Simulation summary

scalar-relativistic PBE0 run on pair of neutral H and Ne atoms in vacuum, head-on impact, CM-frame energies, lowest electronic state obtained (remark: not checked against measurements) finished: distance of closest approach at 1000 eV = 0.0887 Å
scalar-relativistic PBE0 run on pair of neutral Ga and Sr atoms in vacuum, head-on impact, CM-frame energies, lowest electronic state obtained (remark: not checked against measurements) finished: distance of closest approach at 1 eV = 2.288 Å, distance of closest approach at 3 eV = 2.054 Å, distance of closest approach at 10 eV = 1.717 Å, distance of closest approach at 30 eV = 1.397 Å, distance of closest approach at 100 eV = 1.081 Å, distance of closest approach at 300 eV = 0.827 Å
scalar-relativistic Hartree-Fock run on pair of neutral Ag and Cs atoms in vacuum, head-on impact, CM-frame energies, lowest electronic state obtained (remark: not checked against measurements) finished: distance of closest approach at 1 eV = 2.564 Å, distance of closest approach at 3 eV = 2.238 Å, distance of closest approach at 10 eV = 1.863 Å, distance of closest approach at 30 eV = 1.553 Å, distance of closest approach at 100 eV = 1.247 Å, distance of closest approach at 300 eV = 0.998 Å
scalar-relativistic r2SCAN run on pair of neutral Ir and Bi atoms in vacuum, head-on impact, CM-frame energies, lowest electronic state obtained (remark: not checked against measurements) finished: distance of closest approach at 300 eV = 1.057 Å, distance of closest approach at 1000 eV = 0.802 Å, distance of closest approach at 3000 eV = 0.602 Å
scalar-relativistic MP2 run on pair of neutral Hf and Au atoms in vacuum, head-on impact, CM-frame energies, lowest electronic state obtained (remark: not checked against measurements; lacks spin-orbit coupling, which matters here) finished: distance of closest approach at 1 eV = 1.918 Å, distance of closest approach at 3 eV = 1.843 Å, distance of closest approach at 10 eV = 1.686 Å, distance of closest approach at 100 eV = 1.226 Å
scalar-relativistic LDA run on pair of neutral Si and Sr atoms in vacuum, head-on impact, CM-frame energies, lowest electronic state obtained (remark: not checked against measurements) finished: distance of closest approach at 1 eV = 2.039 Å, distance of closest approach at 3 eV = 1.855 Å, distance of closest approach at 10 eV = 1.585 Å, distance of closest approach at 30 eV = 1.322 Å, distance of closest approach at 100 eV = 1.029 Å, distance of closest approach at 300 eV = 0.747 Å
scalar-relativistic r2SCAN run on pair of neutral Be and Na atoms in vacuum, head-on impact, CM-frame energies, lowest electronic state obtained (remark: not checked against measurements) finished: distance of closest approach at 1 eV = 1.975 Å, distance of closest approach at 3 eV = 1.627 Å, distance of closest approach at 10 eV = 1.143 Å, distance of closest approach at 30 eV = 0.829 Å, distance of closest approach at 100 eV = 0.584 Å, distance of closest approach at 300 eV = 0.3882 Å
scalar-relativistic LDA run on pair of neutral Mn and Co atoms in vacuum, head-on impact, CM-frame energies, lowest electronic state obtained (remark: not checked against measurements) finished: distance of closest approach at 1000 eV = 0.514 Å, distance of closest approach at 3000 eV = 0.3592 Å
scalar-relativistic LDA run on pair of neutral Tc and Au atoms in vacuum, head-on impact, CM-frame energies, lowest electronic state obtained (remark: not checked against measurements) finished: distance of closest approach at 1000 eV = 0.734 Å, distance of closest approach at 3000 eV = 0.538 Å
scalar-relativistic ωB97M-V run on pair of neutral Sb and Lu atoms in vacuum, head-on impact, CM-frame energies, lowest electronic state obtained (remark: not checked against measurements) finished: distance of closest approach at 1 eV = 2.103 Å, distance of closest approach at 3 eV = 2.000 Å, distance of closest approach at 10 eV = 1.794 Å, distance of closest approach at 30 eV = 1.540 Å, distance of closest approach at 100 eV = 1.246 Å, distance of closest approach at 300 eV = 0.981 Å
scalar-relativistic MP2 run on pair of neutral F and As atoms in vacuum, head-on impact, CM-frame energies, lowest electronic state obtained (remark: not checked against measurements; less sure, as one determinant describes the pair poorly) finished: distance of closest approach at 3000 eV = 0.2736 Å
scalar-relativistic r2SCAN run on pair of neutral He and Nb atoms in vacuum, head-on impact, CM-frame energies, lowest electronic state obtained (remark: not checked against measurements) finished: distance of closest approach at 1000 eV = 0.2592 Å, distance of closest approach at 3000 eV = 0.1461 Å
scalar-relativistic r2SCAN run on an isolated pair of neutral Os and Pb atoms, lowest electronic state found, head-on collision, by centre-of-mass energy (remark: not checked against measurements; lacks spin-orbit coupling, which matters here) finished: distance of closest approach at 1 eV = 2.021 Å, distance of closest approach at 3 eV = 1.946 Å, distance of closest approach at 10 eV = 1.787 Å, distance of closest approach at 30 eV = 1.573 Å, distance of closest approach at 100 eV = 1.295 Å
scalar-relativistic CCSD(T) run on pair of neutral Sr and Ag atoms in vacuum, head-on impact, CM-frame energies, lowest electronic state obtained (remark: not checked against measurements) finished: distance of closest approach at 1000 eV = 0.678 Å, distance of closest approach at 3000 eV = 0.4778 Å
scalar-relativistic LDA run on pair of neutral Ne and Os atoms in vacuum, head-on impact, CM-frame energies, lowest electronic state obtained (remark: not checked against measurements; lacks spin-orbit coupling, which matters here) finished: distance of closest approach at 1 eV = 2.006 Å, distance of closest approach at 3 eV = 1.721 Å, distance of closest approach at 10 eV = 1.442 Å, distance of closest approach at 30 eV = 1.204 Å, distance of closest approach at 100 eV = 0.948 Å
scalar-relativistic Hartree-Fock run on pair of neutral Nb and Cd atoms in vacuum, head-on impact, CM-frame energies, lowest electronic state obtained (remark: not checked against measurements) finished: distance of closest approach at 1 eV = 2.497 Å, distance of closest approach at 3 eV = 2.205 Å, distance of closest approach at 10 eV = 1.840 Å, distance of closest approach at 30 eV = 1.516 Å, distance of closest approach at 100 eV = 1.188 Å, distance of closest approach at 300 eV = 0.931 Å